amorphous InGaZnO4 (cooled at 270 K/ps), O atom (bonded to 1 In, 1 Ga and 2 Zn at 1.90 to 2.27 Å), defect-free, quenched sample 4 by LAK on r²SCAN geometries (remark: such values missed their lab check; a learned potential made the glass) → ¹⁷O quadrupolar coupling constant C_Q -4.54 MHz
amorphous phase of In-Ga-Zn-O with 1:2:1 cation stoichiometry, O atom (bonded to 1 In, 1 Ga and 1 Zn; 3.19 Å from the defect) at an O vacancy holding one H (charge +1; as H on metal; the missing O was bonded to 1 In, 2 Ga and 1 Zn; nearest metals Ga at 1.8 Å, Ga at 2.1 Å, In at 2.2 Å, Zn at 2.4 Å and Zn at 3.6 Å) by LAK on r²SCAN geometries (remark: such values missed their lab check; a learned potential made the glass) → ¹⁷O quadrupolar coupling constant C_Q 4.10 MHz